Crystal & Method & Remark & Adsorption energy from the free atom, once it has entered or rearranged the surface [eV] \\
\hline
single Ru adatom on one layer of pseudomorphic Ni on Cu(100) & PBEsol & the same calculation in r2SCAN+rVV10 missed its lab check on metal adatoms; the added element's arrangement is assumed; one such structure, met by chance & -6.509 \\